Calculated properties

PET-OMAD-S (machine-learned potential) gives corderoite (Hg3S2Cl2) (at 4 GPa) (remark: without LO-TO splitting) a top optical phonon of 320 cm⁻¹.